Simulation summary

Within r²SCAN + SOC, monoclinic As2AuLa2O (C2/m) (remark: The undoped crystal's own electrons and holes change the coefficient by 10 μV/K or more up to 10¹⁹ per cm³ at 300 K, up to 10²⁰ at 600 K and up to 10²⁰ at 900 K, and the second set's often at heavier doping and lower temperature too. Those values, of which some even have their sign reversed, hang on the gap, and on giving electrons and holes the same relaxation time. r2SCAN usually makes a gap too narrow. HSE06 gives these bands a gap of 0.27 eV) is found to have an electrical conductivity divided by relaxation time (undoped, third-best conducting axis, 300 K) of 0.074 ×10¹⁸ per Ω m s, an electrical conductivity divided by relaxation time (undoped, third-best conducting axis, 600 K) of 0.65 ×10¹⁸ per Ω m s and an electrical conductivity divided by relaxation time (undoped, third-best conducting axis, 900 K) of 1.6 ×10¹⁸ per Ω m s.